PBEsol predicts that BaSr3Si8 (space group P-3m1) has a density of states within about 0.4 eV of the Fermi energy of 0.266 states/eV per atom, a Voigt–Reuss–Hill shear modulus of 38.27 GPa, a Hill-averaged Young's modulus of 94.33 GPa, a single-crystal elastic constant C11 of 132.8 GPa, a single-crystal elastic constant C12 of 44.77 GPa and a single-crystal elastic constant C13 of 32.89 GPa. r2SCAN gives a neutral Hf vacancy (site 2 of 2) in Pb3Hf2SnO9 (space group P3m1) (30-atom cell) (remark: doubtful: the moment doesn't fit the electron count, so bands are partly filled on this k-mesh) a theoretical widest gap in the density of states around EF of 2.400 eV and a theoretical gap between the highest occupied and lowest unoccupied levels of 0.000 eV. HSE06 predicts that CoPTe (space group Pbca) has a volume per atom of 16.7 Å3/atom. HSE06 gives MgNiZn11 (space group P-1) a density of states within about 0.4 eV of the Fermi energy of 0.266 states/eV per atom. PET-OMat-S+D3(BJ) (machine-learned potential) predicts that a neutral Ga(i) center in ScGaO3 (space group R3) (vs. pure elements, 40 atoms/cell) has an energy of formation of 2.67 eV. GAM gives a B(C) center (next to 1 Si and 3 Ti) in WTiSi3C5 (space group P3m1) (1 out of 20) (remark: doubtful: the cells may differ in a second way, such as a distortion that only some of them made, so their differences needn't come from the stated change) an energy of substitution of 1.61 eV. r²SCAN+SOC gives the (010) surface of Ba2CN2Br2 (space group C2/m) (4.6 Å film) a VBM depth below vacuum of 5.12 eV. LDA gives CsUHfTe5 (space group Pmma) a density of states within about 0.4 eV of the Fermi energy of 1.008 states/eV per atom, a spin polarisation of the electronic states near the Fermi level of 73.13 % and a maximum atom-resolved spin moment of 1.787 μ_B. PBEsol gives HfTi3Co2Au2 (space group Cm) an E_f of -0.40 eV/atom. MACE-MPA-0 (machine-learned potential) gives a Pb(In) center (11-fold site) in BaAu4In6 (space group P-6m2) (1 out of 18) an energy of substitution of 0.34 eV. PBEsol predicts that a neutral As(Ta) center in TaNb5AsP5 (space group P1) (supercell of 48 atoms) has a theoretical gap between the highest occupied and lowest unoccupied levels of 0.000 eV. MACE-MPA-0 (machine-learned potential) gives LaIrSbO6 (space group P312) a single-crystal elastic constant C44 of 47.91 GPa, a Poisson's ratio from the Hill-averaged bulk and shear moduli of 0.350, an aggregate compressional wave velocity VP of 5.125 km/s, a speed of sound (shear waves, polycrystal) of 2.459 km/s and an elastic-constant Debye temperature TD of 340.1 K. rev-vdW-DF2 predicts that Ti2Pt2Se3STe4 (space group P1) (remark: doubtful: it relaxed to a cell whose proportions differ from the given one's by over 8%) has a volume per atom of 23.3 Å3/atom. SCAN+rVV10 predicts that Mg2Y4MnCrB2 (space group I4/mmm) has a magnetic moment of 0.49 μ_B/atom. DD-r²SCANH+SOC gives a neutral Sn(i) center in BaSn2O3 (space group C2) (supercell of 36 atoms) (remark: doubtful) a theoretical widest gap in the density of states around EF of 1.300 eV. r2SCAN gives Zn3Se2Te (space group P31m) a theoretical band-gap energy of 1.42 eV. r2SCAN gives a (110)-cut slab of SrTcO3 (thickness t ≈ 10 Å (ordered-cell indices), Se substitution at the outermost O sites) an electron affinity (EA) of 4.27 eV. vdW-DF-cx gives a (101) slab of RhCu4Zn5 (space group P4/mmm) (slab thickness = 11.6 Å) (remark: doubtful) a density of states within about 0.2 eV of the Fermi energy of 0.313 states/eV per atom. r²SCAN+SOC predicts that CsKC2 (space group Pnma) (remark: doubtful: it includes the strain energy of another functional's geometry) has an E_f of 0.08 eV/atom. r2SCAN predicts that CrRhPt4 (space group Cm) has a magnetic moment of 0.44 μ_B/atom. r2SCAN predicts that orthorhombic Fe3B (space group Pnma) has a volume per atom of 9.9 Å3/atom. SCAN predicts that Sb substituting for Zr (site 2 of 2) in Mg2Zr3O8 (space group C2/m) (1 in 6) (remark: doubtful) has a total magnetic moment per cell of 0.500 μ_B and a maximum atom-resolved spin moment of 0.139 μ_B. rev-vdW-DF2 gives Ge2Sb2Se5 (space group P-3m1) an E_f of -0.26 eV/atom. r²SCAN+rVV10 predicts that the (001) surface of Ti5Co6Ni (space group Immm) (11.8 Å film) (remark: doubtful: it includes the strain energy of another functional's geometry) has a surface energy per unit area of 2.67 J/m^2. HSE06 gives Ti2N (space group P-31m) a density of states within about 0.2 eV of the Fermi energy of 0.519 states/eV per atom. r2SCAN predicts that a (0001) slab of Fe3Al (space group P63/mmc) (slab thickness = 10.3 Å) has a mean NN distance of 2.508 Å, a z_max − z_min of the slab's atomic positions of 8.840 Å and a minimum interatomic distance of 2.448 Å. r2SCAN gives a C(S) center in NbS (space group P-3m1) (1 out of 18) a density of states within about 0.4 eV of the Fermi energy of 0.599 states/eV per atom. HSE06 predicts that a neutral Rh(i) center in Ba2Rh (space group P-3m1) (36-atom simulation cell, Rh-rich chemical potentials) (remark: doubtful: it includes the strain energy of another functional's geometry) has an energy of formation of 0.41 eV. PBEsol gives a (110) slab of Ti2Ru3Ni2Al3 (space group P4mm) (slab thickness = 8.5 Å) a density of states within about 0.2 eV of the Fermi energy of 0.565 states/eV per atom. sX-LDA gives a (11-20) slab of Ba2AuO2I (space group R-3m) (slab thickness = 6.5 Å) a VBM depth below vacuum of 4.94 eV. LDA gives half-Heusler ScNiSb a theoretical minimum vertical band gap of 1.217 eV. SevenNet-l3i5 (machine-learned potential) predicts that Ta3NbZn12 (space group P-6m2) has a Voigt–Reuss–Hill shear modulus of 10.99 GPa, a Hill-averaged Young's modulus of 31.60 GPa, a single-crystal elastic constant C11 of 98.65 GPa, a single-crystal elastic constant C12 of 93.15 GPa, a single-crystal elastic constant C13 of 58.70 GPa and a single-crystal elastic constant C33 of 137.5 GPa.